Simulation summary

β1-trinickel silicide, substitutional Ga impurity at the Si site, 1 in 8 / DFT-PBE / a: 3.515 Å / average bond length at the dopant site (12 nearest neighbors): 2.520 Å / atomic volume change ΔΩ/Ω0: 0.817 %